Computed values

LDA on r2SCAN+rVV10 geometries predicts that a freestanding HfO2 membrane with (011) faces and 8 cation layers, derived from the polar oIII polymorph (Pca2_1) (polar along c, each face carrying 1 × 2 Cl in place of 1 O per 37 Å²) (remark: not checked against measurements) has an energy of the parent bulk crystal relative to the bulk monoclinic (P21/c) phase of 48.6 meV per cation.
PBEsol on r2SCAN+rVV10 geometries predicts that an unsupported (010) nanosheet comprising 8 cationic layers of orthorhombic Pbcn-ZrO2 (indexed with a = 5.0 Å, b = 5.6 Å, c = 5.2 Å, no adsorbates) (remark: not checked against measurements) has an energy of the parent bulk crystal relative to the bulk monoclinic (P21/c) phase of 159.5 meV per cation.